First-principles data

RbK4AuSb2 (R-3m) | PBEsol+D3 | atomic volume 35.4 Å³ per atom